DFT results

HSE06 predicts that caesium hexafluoroosmate(V) (CsOsF6) (R-3m) has a calculated band-gap energy of 3.71 eV.